DFT results

At the PBE level, a neutral Te vacancy in TaNbS2Te2 [P-6m2] (24-atom cell, from the pure elements) (remark: doubtful: it includes the strain energy of another functional's geometry) shows a defect formation enthalpy ΔHf of 0.9 eV. According to r²SCAN, the neutral point defect V_Al (next to 8 Al and 4 Ta) in Ta3Al5 [No. 123] (Ta-rich limit, 32-atom supercell) has a defect formation enthalpy ΔHf of 1.1 eV.